Relaxed structures from a DFT study of an N vacancy near the interface of Si2N2O on Si(001)

They can include metastable forms and reference structures, such as a clean host or a free molecule. Learned potentials proposed many of the starting structures, and made any amorphous part.

A periodic cell (H8N49O25Si161, charge +3), relaxed in r2SCAN:
243
Lattice="11.5491 0 0 0 11.5491 0 -0.0578 0.2343 28.0609" pbc="T T T"
O 7.347 7.456 0.119
N 11.319 0.214 0.172
N 3.481 3.32 0.357
Si 9.485 3.904 0.717
Si 6.543 11.46 0.666
Si 1.368 0.317 0.9
Si 5.082 3.682 0.909
Si 5.896 7.604 0.894
Si 1.344 7.768 0.919
Si 9.705 0.09 0.993
Si 10.457 7.803 1.005
Si 2.061 4.023 1.13
Si 5.803 1.794 2.111
Si 9.613 5.861 2.095
Si 5.959 9.631 2.12
Si 1.89 9.798 2.066
Si 5.594 5.682 2.211
Si 9.528 2.064 2.263
Si 9.754 9.667 2.272
Si 1.669 2.087 2.421
Si 1.918 5.976 2.372
Si 3.896 9.757 3.382
Si 3.803 1.907 3.485
Si 7.645 5.801 3.461
Si 7.619 1.981 3.586
Si 11.468 5.776 3.602
Si 7.782 9.621 3.579
Si 0.089 9.749 3.631
Si 11.36 2.039 3.749
Si 3.825 5.919 3.691
Si 3.834 0.042 4.896
Si 3.829 3.874 4.879
Si 7.667 3.928 4.911
Si 7.685 7.699 4.921
Si 11.533 7.762 4.929
Si 3.865 7.892 4.92
Si 7.697 11.581 4.924
Si 11.515 0.077 5.029
Si 11.478 3.951 5.06
Si 1.932 0.079 6.299
Si 5.758 0.07 6.263
Si 9.577 0.056 6.339
Si 1.93 3.89 6.276
Si 5.742 3.932 6.255
Si 9.54 3.93 6.339
Si 1.926 7.789 6.272
Si 5.77 7.807 6.298
Si 9.603 7.756 6.3
Si 5.76 2.011 7.622
Si 1.943 5.832 7.608
Si 5.738 5.846 7.634
Si 1.925 1.997 7.661
Si 9.585 1.997 7.675
Si 9.59 5.845 7.684
Si 1.907 9.705 7.654
Si 5.766 9.729 7.664
Si 9.582 9.684 7.684
Si -0.016 2.011 8.995
Si 3.851 2.031 9
Si 7.66 2.017 9.017
Si 0.015 5.804 8.966
Si 3.827 5.822 9.007
Si 7.653 5.836 9.02
Si -0.013 9.712 9.01
Si 3.835 9.73 9.016
Si 7.663 9.735 9.048
Si 0.019 7.736 10.286
Si 3.83 7.766 10.315
Si 7.655 7.776 10.339
Si -0.011 0.109 10.362
Si 3.842 0.133 10.367
Si 7.668 0.127 10.406
Si 0.001 3.913 10.384
Si 3.821 3.915 10.411
Si 7.67 3.914 10.409
Si 9.635 7.739 11.598
Si 9.621 0.125 11.728
Si 1.919 0.189 11.721
Si 5.727 7.735 11.687
Si 1.917 7.777 11.671
Si 5.737 0.145 11.771
Si 1.896 3.918 11.802
Si 5.741 3.896 11.784
Si 9.627 3.91 11.752
Si 9.649 9.656 12.913
Si 1.899 9.758 12.929
Si 9.597 5.887 13.025
Si 5.703 9.685 12.966
Si 5.758 5.835 13.094
Si 1.922 5.893 13.087
Si 5.731 2.03 13.249
Si 9.67 2.01 13.173
Si 1.898 2.027 13.255
Si 7.694 9.528 14.162
Si 3.765 9.72 14.313
Si 0.006 9.831 14.279
Si 7.704 5.821 14.428
Si 11.504 6.006 14.378
Si 7.747 1.99 14.526
Si 3.848 5.84 14.476
Si 3.799 2.04 14.705
Si -0.018 2.056 14.695
Si 7.715 11.377 15.503
Si 3.763 7.83 15.692
Si 7.612 7.764 15.731
Si -0.008 8 15.663
Si 0.015 4.208 15.839
Si 7.868 3.973 15.88
Si 3.767 11.48 15.87
Si 11.443 11.501 15.939
Si 3.815 4.076 16.073
Si 5.866 10.707 16.722
Si 9.578 8.195 16.914
Si 5.633 8.182 17.042
Si 1.863 7.865 17.1
Si 9.362 11.091 17.149
Si 5.935 3.894 17.186
Si 9.771 4.435 17.337
Si 1.8 4.673 17.333
Si 1.816 11.082 17.283
O 9.171 0.954 18.009
N 1.944 9.425 18.004
N 9.122 9.575 18.045
N 6.116 2.383 18.142
N 1.699 6.318 18.052
H 10.048 3.315 18.263
Si 6.055 0.725 18.357
O 5.259 7.316 18.42
O 1.459 3.515 18.463
Si 9.817 6.586 18.508
N 1.896 0.656 18.609
N 6.307 4.809 18.668
N 8.291 7.141 19.123
N 4.884 11.451 19.346
Si 1.695 2.22 19.397
Si 8.789 1.389 19.501
Si 6.627 3.344 19.493
Si 5.437 6.058 19.465
Si 8.331 8.832 19.471
Si 3.303 0.398 19.672
Si 1.153 6.558 19.731
N 11.063 7.098 19.677
Si 1.775 9.407 19.732
O 6.794 9.376 19.834
N 7.375 0.427 19.911
N 3.346 2.099 19.912
H 7.921 6.668 19.944
N 8.194 2.945 19.98
N 4.081 5.17 20.074
O 0.196 9.661 20.079
Si 6.078 10.747 20.314
N 2.242 7.867 20.407
O 10.059 1.099 20.455
N 2.686 10.602 20.578
Si 4.087 3.428 20.668
O 5.683 3.111 20.804
N 1.305 5.278 20.8
O 6.181 6.639 20.829
Si 10.869 8.461 20.754
N 0.786 2.444 20.91
N 9.226 8.851 20.958
Si 2.945 5.438 21.331
Si 10.84 2.006 21.571
Si 7.518 0.48 21.732
Si 8.462 3.3 21.679
O 10.074 3.461 21.743
Si 1.296 3.855 21.794
N 3.018 3.822 21.897
Si 3.246 7.978 21.931
N 6.013 11.261 21.926
H 7.738 4.509 22.054
Si 5.69 7.462 22.179
O -0.006 8.252 22.214
Si 2.518 10.738 22.254
N 8.662 11.005 22.394
Si 8.592 9.298 22.502
N 8.085 1.853 22.583
O 3.608 0.264 22.674
N 2.894 6.475 22.671
N 6.985 8.562 22.721
O 1.123 11.315 22.81
N 2.821 9.247 22.997
Si 5.108 0.365 23.209
N 10.789 1.356 23.191
N 5.173 2.065 23.41
N 0.757 4.191 23.449
Si 9.179 0.715 23.475
N 5.323 6.292 23.509
H 6.046 2.555 23.556
H 6.626 8.965 23.59
Si 11.096 8.098 23.762
Si 0.84 0.978 23.868
O 7.925 6.11 23.863
N 10.539 6.511 23.94
N 9.671 9.104 23.924
N 2.187 2.054 23.974
Si 3.729 5.892 24.081
Si 3.85 2.57 24.333
Si 11.306 5.099 24.425
N 3.44 4.246 24.497
Si 6.513 5.945 24.625
Si 2.293 9.348 24.64
Si 1.837 3.595 24.673
Si 9.197 5.965 24.816
N 0.919 8.252 24.826
N 5.409 11.339 24.777
H 1.958 10.718 24.901
N 8.518 11.561 24.936
N 9.847 4.365 25.013
H 5.217 10.388 25.07
O 6.586 4.437 25.223
Si 9.166 10.009 25.309
O 0.543 0.601 25.424
N 3.195 6.741 25.481
O 6.401 7.075 25.803
O 3.512 9.254 25.773
N 0.653 5.539 25.878
Si 1.494 6.996 25.885
N 4.109 2.021 25.99
Si 5.412 0.933 26.07
O 8.017 9.188 26.127
N 6.848 1.929 26.16
O 8.905 6.697 26.241
N 9.8 1.735 26.319
N 1.58 3.192 26.348
O 10.369 10.456 26.322
Si 8.258 0.982 26.389
Si 9.751 3.437 26.442
Si 10.965 0.443 26.538
Si 6.868 3.6 26.604
Si 7.668 7.689 26.613
Si 3.545 7.909 26.699
Si 2.916 2.406 27.149
Si 0.781 4.417 27.249
N 8.357 3.858 27.378
N 1.955 7.692 27.408
O 5.464 11.595 27.446
O 5.761 4.216 27.57
N 10.772 3.992 27.698
H 9.997 8.176 27.654
O 2.402 0.988 27.811
O 4.686 7.974 27.804
N 8.146 0.286 28.029

A periodic cell (H8N49O25Si161, charge +3), relaxed in r2SCAN:
243
Lattice="11.5491 0 0 0 11.5491 0 -0.0578 0.2343 28.0609" pbc="T T T"
O 7.363 7.479 0.125
N 11.322 0.224 0.168
N 3.491 3.334 0.357
Si 9.494 3.906 0.715
Si 6.543 11.475 0.665
Si 1.374 0.331 0.891
Si 5.09 3.69 0.921
Si 5.9 7.618 0.887
Si 1.362 7.772 0.91
Si 9.703 0.094 0.982
Si 10.472 7.809 0.998
Si 2.068 4.027 1.135
Si 5.808 1.801 2.118
Si 9.622 5.866 2.087
Si 5.958 9.642 2.113
Si 1.897 9.807 2.054
Si 5.597 5.695 2.207
Si 9.527 2.064 2.258
Si 9.757 9.672 2.263
Si 1.673 2.09 2.419
Si 1.924 5.982 2.369
Si 3.897 9.761 3.381
Si 3.805 1.909 3.49
Si 7.651 5.806 3.455
Si 7.623 1.984 3.591
Si 11.474 5.779 3.599
Si 7.785 9.621 3.573
Si 0.093 9.752 3.623
Si 11.361 2.04 3.746
Si 3.829 5.924 3.692
Si 3.832 0.043 4.899
Si 3.829 3.879 4.881
Si 7.668 3.934 4.91
Si 7.685 7.701 4.918
Si 11.533 7.766 4.926
Si 3.864 7.896 4.92
Si 7.698 11.579 4.922
Si 11.514 0.077 5.026
Si 11.478 3.953 5.057
Si 1.929 0.075 6.302
Si 5.758 0.066 6.263
Si 1.927 3.892 6.279
Si 5.742 3.933 6.256
Si 9.541 3.931 6.34
Si 1.924 7.787 6.273
Si 5.77 7.805 6.296
Si 9.603 7.754 6.298
Si 9.578 11.6 6.339
Si 5.757 2.01 7.62
Si 1.936 5.832 7.615
Si 5.734 5.846 7.637
Si 1.921 1.995 7.661
Si 9.582 1.996 7.674
Si 9.587 5.845 7.688
Si 1.902 9.699 7.658
Si 5.763 9.724 7.665
Si 9.579 9.679 7.686
Si 3.848 2.026 9
Si 7.657 2.011 9.017
Si 11.529 2.005 8.998
Si 0.008 5.801 8.977
Si 3.824 5.819 9.012
Si 7.649 5.832 9.023
Si -0.019 9.698 9.016
Si 3.832 9.721 9.017
Si 7.659 9.726 9.05
Si 0.005 7.729 10.308
Si 3.825 7.761 10.324
Si 7.646 7.77 10.348
Si -0.018 0.098 10.359
Si 3.834 0.125 10.365
Si 7.66 0.12 10.404
Si -0.007 3.905 10.391
Si 3.814 3.909 10.414
Si 7.661 3.908 10.411
Si 9.617 7.73 11.624
Si 9.614 0.112 11.724
Si 1.91 0.175 11.717
Si 5.723 7.727 11.701
Si 1.914 7.765 11.681
Si 5.729 0.135 11.77
Si 1.89 3.907 11.807
Si 5.734 3.886 11.788
Si 9.614 3.899 11.756
Si 1.897 9.749 12.934
Si 9.624 9.657 12.93
Si 9.575 5.866 13.044
Si 5.694 9.681 12.976
Si 5.749 5.821 13.105
Si 1.918 5.879 13.099
Si 5.72 2.015 13.248
Si 9.656 1.992 13.168
Si 1.887 2.008 13.251
Si 7.673 9.539 14.196
Si 3.76 9.712 14.324
Si -0.002 9.829 14.275
Si 11.492 5.998 14.381
Si 7.736 1.952 14.524
Si 3.845 5.813 14.495
Si 7.682 5.784 14.459
Si 3.785 2.005 14.702
Si 11.517 2.048 14.687
Si 7.663 11.374 15.566
Si 3.762 7.816 15.693
Si 7.59 7.751 15.729
Si 11.512 8 15.661
Si -0.001 4.197 15.837
Si 7.832 3.907 15.895
Si 3.788 11.46 15.891
Si 11.427 11.5 15.926
Si 3.808 4.022 16.075
Si 9.547 8.222 16.913
Si 5.845 10.715 16.862
Si 5.629 8.198 17.038
Si 1.847 7.871 17.076
Si 5.905 3.716 17.215
Si 9.357 11.12 17.169
Si 9.746 4.425 17.324
Si 1.796 4.653 17.322
Si 1.812 11.109 17.254
O 9.274 1.018 17.985
N 1.689 6.313 18.03
N 1.906 9.446 17.975
N 9.086 9.591 18.058
N 6.108 2.242 18.237
H 10.091 3.352 18.281
O 5.275 7.3 18.413
O 1.475 3.521 18.485
Si 9.769 6.584 18.475
N 1.904 0.661 18.603
N 6.309 4.738 18.626
Si 6.179 0.551 18.67
N 8.252 7.143 19.11
Si 1.709 2.218 19.41
Si 5.455 6.006 19.394
Si 8.852 1.476 19.473
Si 6.652 3.3 19.498
Si 8.288 8.841 19.481
N 4.865 11.28 19.531
Si 3.311 0.372 19.675
Si 1.115 6.548 19.683
N 11.029 7.066 19.652
Si 1.678 9.461 19.682
N 7.494 0.492 19.856
N 3.364 2.07 19.927
H 7.927 6.66 19.943
O 6.78 9.377 19.919
N 8.247 3.034 19.964
N 4.089 5.136 19.982
O 0.104 9.659 20.04
N 2.158 7.913 20.345
O 10.122 1.165 20.43
Si 4.116 3.408 20.649
N 2.572 10.625 20.589
Si 10.842 8.421 20.73
Si 5.512 10.114 20.671
O 5.71 3.133 20.828
N 1.33 5.319 20.799
O 6.146 6.599 20.815
N 0.806 2.482 20.933
N 9.21 8.787 20.954
Si 2.992 5.447 21.237
Si 7.493 0.353 21.575
Si 10.845 2.052 21.585
Si 8.44 3.274 21.684
O 10.053 3.484 21.795
Si 1.331 3.89 21.793
Si 3.058 8.08 21.833
N 3.054 3.862 21.869
N 6.009 11.15 21.965
H 7.703 4.453 22.126
Si 5.865 7.422 22.187
O -0.003 8.23 22.189
Si 2.467 10.784 22.264
N 8.687 10.976 22.334
N 8.04 1.774 22.481
N 3.062 6.55 22.533
Si 8.657 9.299 22.49
O 3.615 0.24 22.686
N 7.09 8.499 22.766
O 1.092 11.353 22.846
N 2.76 9.27 22.984
Si 5.131 0.346 23.213
N 10.76 1.382 23.197
Si 9.131 0.709 23.407
N 5.177 2.052 23.384
N 0.801 4.256 23.441
H 6.056 2.545 23.477
N 5.371 6.349 23.507
Si 11.105 8.096 23.749
H 6.76 8.8 23.685
Si 0.813 1.036 23.88
O 7.941 6.091 23.881
N 10.542 6.517 23.942
N 9.706 9.116 23.916
N 2.188 2.097 23.953
Si 3.764 5.934 24.036
Si 3.865 2.586 24.304
N 3.477 4.287 24.45
Si 11.318 5.111 24.427
Si 2.276 9.364 24.649
Si 1.87 3.642 24.666
Si 6.536 5.953 24.653
Si 9.216 5.962 24.83
N 0.922 8.251 24.814
N 5.398 11.352 24.799
H 1.919 10.726 24.917
N 8.51 11.563 24.902
N 9.869 4.366 25.015
H 5.236 10.399 25.097
O 6.561 4.447 25.231
Si 9.185 10.03 25.288
O 0.564 0.66 25.441
N 3.203 6.774 25.425
O 6.425 7.097 25.809
O 3.514 9.274 25.755
N 0.656 5.557 25.883
Si 1.504 7.004 25.876
N 4.116 2.058 25.971
Si 5.408 0.957 26.072
N 6.853 1.939 26.15
O 8.048 9.191 26.108
N 9.795 1.736 26.312
N 1.611 3.234 26.335
O 8.919 6.694 26.252
O 10.39 10.479 26.294
Si 8.256 0.979 26.364
Si 9.76 3.433 26.44
Si 10.971 0.465 26.536
Si 6.873 3.603 26.609
Si 7.697 7.704 26.625
Si 3.56 7.923 26.675
Si 2.929 2.43 27.142
Si 0.788 4.43 27.253
N 8.367 3.871 27.368
N 1.982 7.691 27.393
O 5.447 11.633 27.457
O 5.776 4.22 27.583
H 10.011 8.191 27.648
N 10.784 3.981 27.695
O 2.4 1.013 27.795
O 4.71 7.982 27.77
N 8.144 0.285 28.01

A periodic cell (H8N49O25Si161, charge +1), relaxed in r2SCAN:
243
Lattice="11.5491 0 0 0 11.5491 0 -0.0578 0.2343 28.0609" pbc="T T T"
O 7.354 7.414 0.125
N 11.338 0.21 0.186
N 3.505 3.311 0.354
Si 9.5 3.907 0.741
Si 6.544 11.451 0.671
Si 1.388 0.313 0.915
Si 5.106 3.684 0.912
Si 5.906 7.592 0.908
Si 1.357 7.767 0.931
Si 9.72 0.093 1.019
Si 10.474 7.8 1.009
Si 2.087 4.013 1.143
Si 5.819 1.792 2.087
Si 9.624 5.866 2.098
Si 5.975 9.625 2.109
Si 1.904 9.799 2.061
Si 5.594 5.678 2.212
Si 9.545 2.063 2.268
Si 9.765 9.667 2.272
Si 1.679 2.081 2.417
Si 1.93 5.972 2.371
Si 3.911 9.753 3.383
Si 3.819 1.918 3.478
Si 7.652 5.807 3.464
Si 7.627 1.985 3.582
Si 11.482 5.774 3.607
Si 7.793 9.619 3.582
Si 0.101 9.746 3.633
Si 3.83 5.923 3.701
Si 11.374 2.048 3.756
Si 3.842 0.049 4.879
Si 3.842 3.876 4.87
Si 7.679 3.929 4.901
Si 7.689 7.705 4.921
Si -0.005 7.765 4.925
Si 3.878 7.897 4.918
Si 7.705 11.587 4.911
Si 11.521 0.081 5.018
Si 11.487 3.952 5.06
Si 1.941 0.084 6.288
Si 5.765 0.073 6.254
Si 9.584 0.059 6.332
Si 1.942 3.899 6.271
Si 5.751 3.943 6.25
Si 9.549 3.942 6.341
Si 1.937 7.796 6.273
Si 5.777 7.812 6.304
Si 9.612 7.759 6.3
Si 1.935 2.005 7.649
Si 5.771 2.019 7.609
Si 1.957 5.836 7.602
Si 5.745 5.851 7.635
Si 1.913 9.717 7.648
Si 9.589 2.004 7.667
Si 9.595 5.853 7.688
Si 5.77 9.74 7.661
Si 9.584 9.692 7.68
Si -0.008 2.015 8.987
Si 3.858 2.039 8.991
Si 7.666 2.023 9.013
Si 0.03 5.819 8.965
Si 3.833 5.836 9.009
Si 7.658 5.852 9.024
Si -0.006 9.722 9.005
Si 3.839 9.739 9.016
Si 7.667 9.744 9.049
Si 0.033 7.752 10.289
Si 3.834 7.778 10.32
Si 7.653 7.789 10.348
Si -0.005 0.119 10.362
Si 3.848 0.149 10.368
Si 7.672 0.139 10.409
Si 0.004 3.92 10.376
Si 3.824 3.924 10.408
Si 7.673 3.922 10.407
Si 9.645 7.749 11.587
Si 9.627 0.134 11.726
Si 1.924 0.201 11.724
Si 9.629 3.918 11.747
Si 1.931 7.801 11.684
Si 5.725 7.755 11.695
Si 5.739 0.157 11.774
Si 1.895 3.93 11.794
Si 5.741 3.912 11.778
Si 9.676 9.66 12.905
Si 9.604 5.898 13.017
Si 5.717 9.703 12.984
Si 1.929 9.785 12.962
Si 5.749 5.849 13.096
Si 1.906 5.907 13.081
Si 9.673 2.017 13.175
Si 5.73 2.051 13.248
Si 1.883 2.044 13.253
Si 7.723 9.547 14.149
Si 0.018 9.837 14.281
Si 7.706 5.829 14.405
Si 11.496 6.014 14.38
Si 3.804 9.749 14.361
Si 7.743 2.02 14.519
Si 3.828 5.855 14.456
Si -0.026 2.068 14.703
Si 3.789 2.085 14.686
Si 7.751 11.402 15.487
Si 3.739 7.829 15.704
Si 7.643 7.766 15.715
Si -0.007 8.008 15.67
Si 7.86 3.999 15.878
Si -0.005 4.222 15.851
Si 11.432 11.504 15.94
Si 3.746 11.56 15.926
Si 3.785 4.114 16.07
Si 5.927 10.531 16.609
Si 9.586 8.206 16.928
Si 5.634 8.062 17.016
Si 5.907 3.914 17.144
Si 1.846 7.869 17.114
Si 9.359 11.103 17.161
Si 9.749 4.451 17.348
Si 1.77 4.679 17.343
Si 1.778 11.091 17.311
Si 5.554 0.715 17.89
O 9.199 0.958 18.019
N 6.008 2.335 18.015
N 1.934 9.433 18.02
N 9.122 9.584 18.047
N 1.68 6.323 18.073
H 10.005 3.33 18.275
O 5.272 7.225 18.401
O 1.42 3.516 18.47
Si 9.802 6.601 18.523
N 1.839 0.654 18.644
N 6.295 4.727 18.672
N 8.274 7.167 19.124
N 4.853 11.522 19.274
Si 1.64 2.227 19.417
Si 6.575 3.207 19.429
Si 8.791 1.325 19.526
Si 5.458 5.992 19.476
Si 8.292 8.868 19.471
Si 3.265 0.409 19.693
N 11.048 7.099 19.702
Si 1.767 9.407 19.749
O 6.738 9.405 19.743
Si 1.142 6.563 19.752
N 3.287 2.106 19.92
H 7.906 6.696 19.947
N 8.145 2.876 19.956
N 7.573 0.291 20.053
N 4.088 5.142 20.093
O 0.186 9.66 20.094
Si 6.153 10.879 20.184
N 2.237 7.869 20.421
O 10.098 1.111 20.465
N 2.685 10.6 20.59
Si 4.066 3.406 20.675
O 5.642 3.004 20.75
N 1.311 5.28 20.816
O 6.186 6.615 20.829
Si 10.843 8.469 20.768
N 0.762 2.468 20.94
N 9.197 8.859 20.968
Si 2.953 5.432 21.346
Si 10.814 2.027 21.6
Si 8.397 3.239 21.663
O 10.007 3.463 21.742
Si 7.573 0.386 21.778
Si 1.298 3.86 21.818
N 3.018 3.819 21.916
Si 3.256 7.974 21.94
N 6.004 11.261 21.867
H 7.638 4.428 22.036
Si 5.692 7.447 22.176
O -0.028 8.263 22.228
Si 2.523 10.741 22.268
Si 8.597 9.266 22.545
N 8.694 10.958 22.517
N 8.09 1.805 22.609
O 3.607 0.28 22.666
N 2.901 6.472 22.682
N 6.98 8.545 22.727
O 1.125 11.316 22.822
N 2.831 9.247 23.003
Si 5.127 0.376 23.156
N 10.791 1.374 23.221
N 5.171 2.078 23.391
Si 9.186 0.714 23.537
H 6.047 2.561 23.547
N 0.763 4.184 23.466
N 5.332 6.272 23.505
H 6.587 8.989 23.56
Si 11.101 8.082 23.784
Si 0.841 0.98 23.883
O 7.941 6.091 23.851
N 10.556 6.492 23.946
N 2.191 2.05 23.985
N 9.667 9.053 23.977
Si 3.741 5.882 24.091
Si 3.857 2.559 24.337
Si 11.318 5.088 24.449
N 3.447 4.239 24.509
Si 6.529 5.937 24.619
Si 2.304 9.339 24.648
Si 1.846 3.589 24.694
N 5.44 11.357 24.733
Si 9.206 5.95 24.814
N 0.936 8.236 24.83
H 1.957 10.707 24.907
N 9.859 4.356 25.03
H 5.292 10.397 25.019
N 8.535 11.556 24.998
O 6.608 4.435 25.225
Si 9.176 9.997 25.348
O 0.55 0.59 25.434
N 3.215 6.738 25.487
O 6.416 7.077 25.786
O 3.526 9.251 25.773
N 0.677 5.527 25.889
Si 1.515 6.986 25.898
N 4.124 2.006 25.988
Si 5.438 0.927 26.054
N 6.865 1.934 26.17
O 8.91 6.686 26.235
O 8.023 9.183 26.167
N 9.82 1.735 26.342
O 10.398 10.438 26.339
Si 8.273 0.987 26.435
N 1.593 3.179 26.363
Si 9.766 3.434 26.465
Si 10.98 0.433 26.562
Si 6.883 3.604 26.616
Si 7.675 7.675 26.623
Si 3.56 7.909 26.706
Si 2.937 2.393 27.161
Si 0.8 4.407 27.272
N 8.37 3.857 27.394
N 1.973 7.689 27.413
O 5.498 11.569 27.416
O 5.773 4.24 27.565
N 10.785 4.002 27.712
H 10.013 8.165 27.658
O 2.42 0.972 27.811
O 4.709 7.976 27.799
N 8.158 0.289 28.051

A periodic cell (H8N49O25Si161, charge -2, net moment 1 μB), relaxed in r2SCAN:
243
Lattice="11.5491 0 0 0 11.5491 0 -0.0578 0.2343 28.0609" pbc="T T T"
O 7.349 7.465 0.111
N 11.309 0.186 0.155
N 3.484 3.306 0.337
Si 9.493 3.879 0.733
Si 6.536 11.442 0.652
Si 1.357 0.306 0.894
Si 5.086 3.664 0.906
Si 5.9 7.595 0.904
Si 1.353 7.767 0.909
Si 9.69 0.067 0.981
Si 10.472 7.79 0.999
Si 2.071 4.01 1.131
Si 1.886 9.797 2.05
Si 5.803 1.776 2.082
Si 9.626 5.847 2.078
Si 5.959 9.626 2.104
Si 5.598 5.665 2.192
Si 9.527 2.034 2.251
Si 9.748 9.655 2.261
Si 1.659 2.074 2.4
Si 1.925 5.973 2.354
Si 7.651 5.796 3.445
Si 3.896 9.749 3.374
Si 3.8 1.91 3.47
Si 7.614 1.973 3.573
Si 11.478 5.771 3.593
Si 7.78 9.611 3.576
Si 0.085 9.74 3.625
Si 11.357 2.029 3.741
Si 3.829 5.916 3.684
Si 3.829 0.042 4.88
Si 3.829 3.871 4.866
Si 7.671 3.921 4.891
Si 7.68 7.693 4.916
Si 11.534 7.757 4.925
Si 3.871 7.889 4.912
Si 7.694 11.577 4.912
Si 11.512 0.071 5.019
Si 11.477 3.941 5.043
Si 5.743 3.935 6.245
Si 1.93 0.075 6.297
Si 5.755 0.066 6.257
Si 1.927 3.896 6.271
Si 9.542 3.932 6.333
Si 1.929 7.787 6.272
Si 5.769 7.803 6.302
Si 9.603 7.751 6.3
Si 9.575 11.6 6.336
Si 5.763 2.013 7.609
Si 1.941 5.831 7.609
Si 5.738 5.842 7.632
Si 1.925 2.001 7.654
Si 9.585 1.999 7.669
Si 9.586 5.841 7.684
Si 1.907 9.704 7.652
Si 5.762 9.728 7.66
Si 9.576 9.679 7.68
Si -0.016 2.013 9.001
Si 3.853 2.036 8.996
Si 7.66 2.018 9.017
Si 0.012 5.812 8.978
Si 3.826 5.827 9.012
Si 7.651 5.839 9.025
Si -0.015 9.706 9.015
Si 3.835 9.728 9.021
Si 7.66 9.732 9.051
Si 0.011 7.738 10.315
Si 3.833 7.767 10.33
Si -0.012 0.108 10.369
Si 3.844 0.14 10.37
Si 7.665 0.13 10.411
Si 0.001 3.916 10.4
Si 3.824 3.918 10.422
Si 7.667 3.916 10.419
Si 7.646 7.775 10.354
Si 9.62 7.751 11.624
Si 9.619 0.128 11.733
Si 1.921 0.189 11.723
Si 5.726 7.743 11.709
Si 1.922 7.779 11.687
Si 5.737 0.149 11.777
Si 1.901 3.921 11.814
Si 5.741 3.902 11.798
Si 9.62 3.916 11.766
Si 9.634 9.671 12.942
Si 1.915 9.764 12.946
Si 5.706 9.695 12.989
Si 5.754 5.839 13.123
Si 1.932 5.896 13.111
Si 9.585 5.892 13.052
Si 9.663 2.01 13.186
Si 1.898 2.023 13.264
Si 5.728 2.034 13.263
Si 7.683 9.567 14.208
Si 3.779 9.727 14.336
Si 0.01 9.844 14.273
Si 11.504 6.026 14.383
Si 7.741 1.982 14.543
Si 3.854 5.832 14.517
Si 7.693 5.827 14.469
Si 3.795 2.015 14.719
Si -0.02 2.065 14.698
Si 7.68 11.399 15.583
Si 3.791 7.84 15.721
Si 0.009 8.025 15.672
Si 0.01 4.226 15.839
Si 7.62 7.789 15.755
Si 7.835 3.953 15.905
Si 3.8 11.467 15.91
Si 11.451 11.509 15.934
Si 3.808 4.039 16.097
Si 9.596 8.257 16.917
Si 5.861 10.743 16.878
Si 1.882 7.904 17.103
Si 5.656 8.228 17.073
Si 5.91 3.763 17.225
Si 9.383 11.158 17.165
Si 9.756 4.468 17.321
Si 1.792 4.698 17.328
Si 1.827 11.124 17.269
O 9.31 1.065 17.977
N 1.716 6.345 18.048
N 1.936 9.467 18.011
N 9.15 9.627 18.052
N 6.138 2.29 18.219
H 10.081 3.385 18.273
O 5.284 7.308 18.425
O 1.414 3.577 18.485
Si 9.813 6.622 18.48
N 1.901 0.742 18.553
Si 6.17 0.598 18.668
N 6.27 4.767 18.651
N 8.282 7.184 19.071
Si 1.685 2.267 19.389
Si 8.85 1.518 19.46
Si 6.639 3.328 19.508
Si 5.452 6.042 19.452
Si 8.289 8.889 19.464
N 4.85 11.414 19.486
Si 3.3 0.452 19.652
Si 1.184 6.59 19.727
N 11.072 7.073 19.665
Si 1.753 9.447 19.739
N 7.505 0.544 19.826
O 6.829 9.491 19.827
N 3.334 2.162 19.896
H 7.905 6.707 19.886
N 8.245 3.079 19.977
N 4.076 5.202 20.083
O 0.154 9.628 20.061
O 10.113 1.184 20.42
N 2.28 7.909 20.395
Si 5.362 10.052 20.595
N 2.502 10.75 20.563
Si 4.092 3.467 20.668
Si 10.852 8.421 20.74
O 5.687 3.15 20.829
N 1.32 5.319 20.815
O 6.224 6.587 20.823
N 0.789 2.492 20.929
N 9.213 8.767 20.951
Si 2.957 5.488 21.355
Si 7.462 0.335 21.535
Si 10.841 2.042 21.591
Si 8.435 3.261 21.702
O 10.048 3.47 21.83
Si 1.314 3.893 21.796
N 3.032 3.861 21.912
Si 3.421 8.03 21.882
N 5.976 11.202 21.892
H 7.697 4.425 22.177
Si 5.696 7.376 22.189
O -0.001 8.219 22.196
Si 2.522 10.767 22.24
N 8.638 10.934 22.318
N 8.051 1.749 22.464
Si 8.578 9.246 22.469
O 3.599 0.302 22.671
N 2.906 6.527 22.684
N 6.97 8.511 22.712
O 1.121 11.253 22.882
N 2.904 9.275 22.961
Si 5.138 0.363 23.152
N 10.762 1.314 23.175
Si 9.113 0.66 23.373
N 5.174 2.065 23.405
H 6.036 2.583 23.495
N 0.763 4.205 23.459
N 5.344 6.183 23.515
H 6.543 9.051 23.466
Si 11.115 8.09 23.744
Si 0.809 0.955 23.87
O 7.939 6.102 23.882
N 9.676 9.079 23.903
N 2.16 2.039 23.968
N 10.549 6.509 23.961
Si 3.728 5.87 24.064
Si 3.84 2.546 24.313
Si 11.318 5.1 24.447
N 3.431 4.224 24.503
Si 6.526 5.893 24.635
Si 2.35 9.333 24.593
Si 1.834 3.575 24.668
Si 9.209 5.957 24.832
N 0.96 8.241 24.788
N 5.391 11.341 24.75
H 2.009 10.687 24.93
N 8.502 11.538 24.887
N 9.861 4.361 25.033
H 5.211 10.385 25.03
O 6.639 4.391 25.229
Si 9.15 9.992 25.266
O 0.542 0.578 25.431
N 3.211 6.7 25.493
O 3.574 9.207 25.726
O 6.399 7.022 25.816
N 0.645 5.555 25.905
Si 1.513 6.996 25.876
Si 5.399 0.912 26.048
N 4.095 2.002 25.978
O 8.002 9.163 26.086
N 6.842 1.9 26.155
N 9.79 1.71 26.302
N 1.569 3.187 26.344
O 8.908 6.685 26.257
O 10.345 10.437 26.293
Si 8.251 0.947 26.353
Si 9.754 3.41 26.448
Si 10.95 0.418 26.53
Si 6.879 3.562 26.616
Si 7.661 7.674 26.605
Si 3.567 7.888 26.685
Si 2.909 2.395 27.14
Si 0.782 4.412 27.257
N 8.364 3.826 27.39
N 1.971 7.713 27.39
O 5.454 11.573 27.427
O 5.762 4.196 27.557
N 10.777 3.961 27.701
H 10.001 8.185 27.654
O 2.385 0.975 27.792
O 4.696 7.964 27.801
N 8.141 0.253 27.992
